Calculated properties

Compound & Space group & Case & Theory & Median mean free path of heat carriers [nm] & Median velocity of the phonons responsible for heat conduction [km/s] & Median τ of heat-carrying phonons [ps] \\
\hline
LiNbO3-type zinc metatitanate & R3c, #161 & at 300 K & DFT-r2SCAN & 34 & 3.6 & 8.5 \\
FeSn(BO3)2 & P-1 & at 300 K & r2SCAN+U & 48 & 3.7 & 12 \\
Y4N2SeS2 & C2/m, #12 & at 300 K & DFT-r2SCAN & 47 & 2.8 & 15 \\
Be3Mn4Si3O12Se & P-43n, #218 & at 300 K & r2SCAN+U & 170 & 3.2 & 36 \\
BaCl2 & P-62m & at 300 K & r2SCAN+rVV10 & 9.9 & 2.0 & 4.8 \\
Ca3BiO3Cl3 & Pnma, #62 & at 300 K & DFT-r2SCAN & 1.6 & 1.5 & 1.2 \\
Ba2CuTaO6 & Fm-3m, #225 & at 300 K & DFT-r2SCAN & 35 & 2.9 & 11 \\
iron borate & Pnma, #62 & at 600 K & r2SCAN+U & 15 & 4.1 & 2.6 \\
ordered Sn0.75Ge0.25O2 & Immm, #71 & at 600 K & DFT-r2SCAN & 26 & 3.7 & 6.4 \\
ordered Ga0.5Al0.5Sb & I-42d, #122 & at 600 K & r2SCAN+rVV10 & 560 & 2.4 & 200 \\
hafnium(IV) nitride & C2/m, #12 & at 600 K & DFT-r2SCAN & 13 & 2.9 & 5.1 \\
FePt3O8 & P63mc & at 600 K & DFT-r2SCAN & 52 & 2.8 & 14 \\
SmBi2O4I & P4/mmm, #123 & at 300 K & DFT-r2SCAN & 19 & 1.9 & 12 \\
ZnInGaTe4 & I-4, #82 & at 600 K & r2SCAN+rVV10 & 40 & 1.7 & 22 \\
AgRuTeO6 & P-31c, #163 & at 300 K & DFT-r2SCAN & 24 & 2.5 & 9.9 \\
barium digermanate & Cmce, #64 & at 300 K & DFT-r2SCAN & 37 & 2.8 & 11 \\
Ag4HfTe4 & I-42m & at 300 K & r2SCAN+rVV10 & 52 & 1.3 & 40 \\
Sr2Sn & Pnma, #62 & at 300 K & DFT-r2SCAN & 12 & 1.6 & 6.7 \\
Ca5FeSi6O18 & P-1, #2 & at 600 K & r2SCAN+U & 11 & 3.8 & 2.5 \\
KLaTe2 & R-3m, #166 & at 300 K & r2SCAN+rVV10 & 23 & 1.4 & 15 \\
SrO2 & C2/c & at 300 K & DFT-r2SCAN & 13 & 2.8 & 4.5 \\
lithium ferrite & P4332, #212 & at 600 K & r2SCAN+U & 55 & 4.2 & 13 \\
ordered Mg0.25Cd0.25Zn0.5Te & I-42m, #121 & at 300 K & r2SCAN+rVV10 & 170 & 1.8 & 91 \\
KNdTe2 & R-3m & at 300 K & r2SCAN+rVV10 & 20 & 1.4 & 13 \\